Calculated properties

SevenNet-0+D3(BJ) (machine-learned potential) gives orthorhombic Hf4Sn2SiGeO16 [Pmmm, no. 47] a transverse speed of sound in a polycrystal of 3.476 km/s and an elastic Debye temperature of 512.2 K.
PBE predicts that tetragonal Fe3PtPd2 [P4/mmm, no. 123] has a transverse speed of sound in a polycrystal of 2.681 km/s and an elastic Debye temperature of 370.9 K.
MACE-MPA-0 (machine-learned potential) predicts that monoclinic K2TlBi3S6 [C2/m, no. 12] has a transverse speed of sound in a polycrystal of 1.922 km/s and an elastic Debye temperature of 209.7 K.
PBE predicts that SnSi5C6 [P31m] has a transverse speed of sound in a polycrystal of 6.295 km/s and an elastic Debye temperature of 918.2 K.
PBEsol predicts that rhombohedral Zn2SnGeO6 [R3, no. 146] has a transverse speed of sound in a polycrystal of 2.709 km/s and an elastic Debye temperature of 409.6 K.
PET-OMat-S (machine-learned potential) predicts that HfTa2C3 [Immm] has a transverse speed of sound in a polycrystal of 3.716 km/s and an elastic Debye temperature of 541.3 K.
PET-OMat-S (machine-learned potential) predicts that tetragonal HfWZr4Ti2N8 [I4/mmm, no. 139] has a transverse speed of sound in a polycrystal of 3.914 km/s and an elastic Debye temperature of 579.5 K.
MACE-MPA-0 (machine-learned potential) predicts that rhombohedral Al3InSb3N [R3m, no. 160] has a transverse speed of sound in a polycrystal of 1.873 km/s and an elastic Debye temperature of 216.0 K.